First-principles data

*RhCl(CO)2 → *Rh(CO)2 + *Cl on Rh(111) predosed with boron to 23.8 atoms nm⁻² (1.01 nm² of surface per periodic cell) was studied in harmonic transition-state theory on rev-vdW-DF2 (remark: this method missed its lab check on clean surfaces' barriers; the surface itself rearranges; an adsorbed state may be short-lived; it may split as it lands; the layer has a lower arrangement that the search missed; the barrier may be too high, as the path starts above the reactants' lowest state; the saddle has no imaginary mode on a rigid slab; the layer rearranges into a lower form than its reference; may be too fast, as any rise to the separated fragments isn't counted), where its log10 of the forward rate constant in s⁻¹ at 200 °C equals 8.1, its log10 of the forward rate constant in s⁻¹ at 300 °C equals 8.8 and its log10 of the forward rate constant in s⁻¹ at 400 °C equals 9.4.

Within harmonic transition-state theory on rev-vdW-DF2, the surface reaction BHN(CH3)2_ads → N(CH3)2_ads + BH_ads over Mo(111) (remark: this method missed its lab check on barriers) is found to have a log10 of the forward rate constant in s⁻¹ at 200 °C of 6.0, a log10 of the forward rate constant in s⁻¹ at 300 °C of 7.3, a log10 of the forward rate constant in s⁻¹ at 400 °C of 8.2 and a log10(k_rev/s⁻¹) at 300 °C, per site at unit coverages of 6.1.